Computed values

[r²SCAN+D3(BJ)] orthorhombic La2InTe in Pmmm, orthorhombic: density of states within about 0.2 eV of the Fermi level = 0.735 states/eV per atom, mean Fermi velocity = 3.502 10⁵ m/s